First-principles data

formula & symmetry & functional & remark & formation energy [eV/atom] \\
\hline
GaCoZnSc & F-43m, no. 216 & LAK & - & -0.14 \\
Mg3BN3 & P4/mmm & RPA@r²SCAN & - & -0.97 \\
ZnAlCu2Mg8 & P422, no. 89 & LAK & doubtful: it includes the strain energy of another functional's geometry & -0.05 \\
RbMgTlF4 & I4mm & rev-vdW-DF2 & - & -2.88 \\
GaIn3 & Pm-3m, no. 221 & HSE06 & doubtful: it includes the strain energy of another functional's geometry & 0.05 \\
Zn3MgS4 & Pmm2, no. 25 & r2SCAN & - & -1.16 \\
AlInSc2C & P4/mmm, no. 123 & LDA & - & -0.58 \\
ZnSiAsSb & Cc & HSE06 & - & -0.15 \\
ZnPb3Se4 & I-42m, no. 121 & WC & doubtful: it includes the strain energy of another functional's geometry & -0.32 \\
Cu2RhMg3 & P-3m1, no. 164 & rSCAN & - & -0.23 \\
Hf2SiGeO8 & I-4m2, no. 119 & rVV10 & - & -3.06 \\
CdZn4S5 & R3m & r2SCAN & - & -0.94 \\
Nb6MoPt & Pm-3 & HSE06 & - & -0.27 \\
InSeO3F & P21/m, no. 11 & r2SCAN & - & -1.56 \\
Ge2TeS2 & Cc, no. 9 & N12 & - & -0.16 \\
AlInZr2C & P4/mmm, no. 123 & MS2 & doubtful: it includes the strain energy of another functional's geometry & -0.42 \\
Sn2SrCs2Se2S2 & C2/m, no. 12 & PET-MAD-S 1.6 (machine-learned potential) & - & -1.28 \\
Pd4CoFeTa2 & Cmmm, no. 65 & LDA & doubtful: it includes the strain energy of another functional's geometry & -0.30 \\
Al3GaSnSb2Te & Cm & r2SCAN & - & -0.21 \\
ZnCuPt2 & Pmmm, no. 47 & r²SCAN+SOC & - & -0.38 \\
LiLuOS & P4/nmm & PBEsol & - & -2.45 \\
TaMgN2 & R-3m, no. 166 & r²SCAN+D3(BJ) & - & -1.34 \\
Zn9Al2Ga & P-1 & vdW-DF3-opt1 & doubtful: it includes the strain energy of another functional's geometry & 0.03 \\
AgRhMo6 & Pm-3, no. 200 & optB86b-vdW & doubtful: it includes the strain energy of another functional's geometry & 0.19 \\
HgCd2ZnSe4 & Pmm2, no. 25 & r2SCAN & - & -0.64 \\
YCoC2 & Amm2 & PBEsol & - & -0.43 \\
ScZnCsF6 & P312, no. 149 & HSE06 & doubtful: it includes the strain energy of another functional's geometry & -3.36 \\
ZnGaInO4 & R3m, no. 160 & LDA & doubtful: it includes the strain energy of another functional's geometry & -1.99 \\
WPtCaO6 & P312, no. 149 & LDA & - & -2.16 \\
Li2AgBiF6 & R3 & r2SCAN & - & -2.52 \\
Ga2AgTi & P4/mmm, no. 123 & PBEsol & - & -0.33 \\
MoNbZr & P3m1, no. 156 & PET-OMAD-S (machine-learned potential) & - & 0.01 \\